First-principles data

Ir on Sn's site in rutile SnO2 in P42/mnm (charge +1, spin 1, about D2h symmetry, nucleus: Sn with 6 O at 2.06 to 2.07 Å, 4.77 Å from the atom with the most spin, mean of 4 alike) was studied in DD-PBE0 on HSE06 geometries (remark: the isotropic part lacks core polarization), where its isotropic ¹¹⁹Sn hyperfine coupling constant A_iso equals 2.12 MHz and its anisotropic ¹¹⁹Sn hyperfine coupling constant b (A∥ = a + 2b) equals -0.23 MHz.